First-principles data

According to r²SCAN on r²SCAN+rVV10 geometries, a surface O atom (bonded to Si, and to Sb of the adsorbate; 0.4 Å below the adsorbate-free surface's top heavy atom) beside the adsorbed product of the step O-Sb(OEt)2* + Sb(SiMe3)3 → O-Sb(OEt)(Sb(SiMe3)2)* + SiMe3(OEt) (earlier: Sb(OEt)3 binds at O-H and loses OEt as EtOH) on α-cristobalite SiO2(101) with 4.9 single silanols per nm² (coverage 0.61 per nm²) (remark: the product may have lower forms; less sure, as electrons probably drifted into a level that the hole pulls down) has a Bader charge of O with the core hole (hole charge included) of -0.87 e. According to r²SCAN, the Zr–H complex (Zr_{La}–H_{i}) in hexagonal La2O3 (charge -2, atom: O with 1 Zr at 2.13 Å and 4 La at 2.73 to 2.75 Å, 2.1 Å from the defect) has a net Bader charge on O in the ground state of -1.43 e and a defect-induced change in the Bader charge on oxygen of 0.01 e. At the r²SCAN level, the Lu–W complex (Lu_{Hf}–W_{Hf}) in m-HfO2 (q = +1) shows a Bader charge of one O atom 3.1 Å from the defect center (higher value of the 2 types at that distance) of -1.28 e, a Q_O (Bader, single atom at r = 3.3 Å from the defect centre) of -1.27 e, a Q_Hf (Bader, single atom at r = 3.3 Å from the defect centre) of 2.67 e, a Q_O (Bader, single atom at r = 3.4 Å from the defect centre) of -1.36 e, a Q_O (Bader, single atom at r = 3.7 Å from the defect centre) of -1.29 e and a Q_O (Bader, single atom at r = 3.9 Å from the defect centre) of -1.36 e. According to r²SCAN on r²SCAN+rVV10 geometries, a surface O atom (bonded to H and Zn; accepting an H bond from O; 0.6 Å above the adsorbate-free surface's top heavy atom; one of 2 alike) beside intact adsorbed H2O2 on (0001)-oriented wurtzite-phase ZnO, surface-hydroxylated to 5.6 bridging OH groups/nm² (adsorption density 0.92 nm⁻²) (remark: the slab has an unscreened polarization field; at best metastable, as a reacted form is lower; a bond of the surface opens) has a net Bader charge of the oxygen atom in the ground state of -1.26 e, a Bader charge of O with the core hole (hole charge included) of -0.79 e and a spread of initial-state O 1s binding-energy shifts over like sites (maximum minus minimum) of 0.13 eV.